Computed values

Task: estimate the GGA-PBEsol result for a random distribution of Al on the Mo sublattice of Mo₃Al (No. 223) (concentration 8% on the molybdenum sublattice, 6.2 per 100 sites overall).
Answer: calculated density 8.33 g cm⁻³ and relative volume difference from the pristine crystal with the same number of sites (uncertain by 0.5 percentage points or more) 0.4 %

Q: What does r2SCAN+rVV10 give for the band of the antisymmetric N-H stretch of weakly hydrogen-bonded NH2 bonded to Si (5 modes per cell) at the reacting site after the step N-H* + MoCl5 → N-MoCl4* + HCl on β-Si₃N₄(0001) with NH₂ and NH coverages of 6.0 and 6.0 nm⁻² (supercell cross-section 1.5 nm²) (remark: not checked against measurements; the product may have lower forms)?
A: The integrated IR absorption intensity per cell, polarised along the surface normal is 22 km/mol.

Q: What does HSE06 on r2SCAN geometries give for an In atom (bonded to 5 O at 2.07 to 2.25 Å) in amorphous In-Ga oxide (In:Ga = 1:2) (defect-free, quenched sample 2) (remark: such values missed their lab check, which had only other elements; a learned potential made the glass)?
A: The QCC C_Q for In-115 is -280 MHz.

Task: estimate the HSE06 ΔSCF on r2SCAN+rVV10 geometries result for a Cl atom (bonded to B; accepting 2 H bonds from O; one of 3 alike) of intact adsorbed BCl3 on hydroxyl-terminated α-Al₂O₃(0001) at a bridging OH coverage of 15.3 nm⁻² (0.73 nm⁻² coverage) (remark: its lab check passed, but had no case like this; a bond of the surface opens).
Answer: EB(Cl 2p3/2) (adsorbate-free surface E_vac = 0, calibrated to one experimental line) 203.50 eV